Computed values

- HfSnS4 in P3m1, Cl substituting for S (site 3 of 4), 1 in 16: HSEsol (remark: doubtful) total magnetic moment per cell 0.500 Bohr magnetons, largest on-site spin moment 0.064 Bohr magnetons
- 10H-PbI2 in P3m1, sheet, 2 layers: r2SCAN+D3(BJ) cleavage energy E_cl 0.17 J/m2
- Ge2N2O in Imm2, no. 44, (110) slab, t_film = 5.9 Å: DFT-PBE CBM depth below vacuum 5.01 eV
- Nb2CN in R-3m, (11-20) surface, 9.4 Å film: MACE-MPA-0 (machine-learned potential) surface energy per unit area 2.08 J/m2
- orthorhombic iron diselenide, (100) slab, t_film = 21.2 Å: DFT-r2SCAN vacuum work function 4.66 eV
- GeSi2C2Sn in Cm, no. 8, Sb atom occupying a Si lattice site (SbSi), 1/10 substitution: AM05 density of states within about 0.4 eV of the Fermi energy 0.254 states/eV per atom
- NbPdSi in Pnma, no. 62: DFT-PBE (remark: doubtful: it includes the strain energy of another functional's geometry) ΔE_f -0.66 eV atom⁻¹
- A15 Nb3Ga, neutral interstitial H atom (H_i), 32-atom host supercell: DFT-r2SCAN maximum atomic displacement in the host lattice 0.086 Å
- Li2IrGa in F-43m, no. 216, (110) slab, t_film = 4.2 Å: DFT-r2SCAN vacuum work function 3.46 eV
- HgP4 in P2_1/c, no. 14: DFT-PBEsol ΔE_f 0.03 eV atom⁻¹
- MoAsF in R3m, no. 160, 2D slab, 3-layer: HSE03 (remark: doubtful) ionization energy 6.15 eV
- InGaSb2 in Cm, no. 8, (010) slab, t_film = 8.5 Å: DFT-PBEsol vacuum work function 4.41 eV